Simulation summary

According to r2SCAN on HSE06 geometries, the carbon-gallium pair (CO–GaSi) in low quartz (silica) (charge -1, spin 1, about C1 symmetry, nucleus: O with 1 Si at 1.57 Å and 1 Ga at 1.82 Å, 2.97 Å from the atom with the most spin) (remark: in a test radical the isotropic part was over 25% off the all-electron value) has an isotropic hyperfine parameter a for ¹⁷O of -11.9 MHz and a ¹⁷O anisotropic hfi parameter (A∥ − a)/2 of -1.70 MHz.